First-principles data

compound; space group; case; method; remark; result
TmBi2O4Br; P4/mmm, tetragonal; (001) plane strained biaxially by +1.5%, remaining dimensions unchanged; PBEsol+U; doubtful: the cells may be in different spin or electronic states, so their differences needn't come from the stated change; strain energy -127.2 meV atom⁻¹
AlTlSb2; I-42d, tetragonal; -; LDA; -; bulk modulus 47 GPa
MoW3; P4/mmm, tetragonal; -; HSE; -; calculated E_gap 0.00 eV
Au4Cu3; I4/mmm, tetragonal; -; r²SCAN; -; minimum optical phonon frequency ω_min at the Γ point (imaginary modes negative) 44.75 1/cm
Lu2O2S; P-3m1, trigonal; -; TM; -; volume 15.4 A^3/atom
Mg2ScCu; F-43m; -; r²SCAN; -; "density of states within about 0.2 eV of the Fermi energy 0.545 states/eV per atom; average v_F 4.180 10⁵ m/s; isotropically averaged Drude plasma energy 3.850 eV; ⟨ρλ⟩ (orientational average) 16.39 10⁻¹⁶ Ω m²"
SnPb2SiO8; C2/m, monoclinic; -; r²SCAN; -; volume 11.9 A^3/atom
RbAgTe; P-6m2, hexagonal; lattice parameters set to CsAgTe values; r²SCAN; -; "mean nearest-neighbour distance 3.179 Å; average distance from the Rb site to its 12 nearest neighbors 3.959 Å"